Calculations on a near-interface V_As in a pseudomorphic In0.5Ga0.5As/InP(001) heterostructure (6.6 Å into the In0.5Ga0.5As from interface 1, at a site bonded to 2 Ga + 2 In) with HSE (remark: one site in one model; this method missed its lab check) yield an A_iso(115In) of the atom with the highest spin population, q = +2 of 439.8 MHz.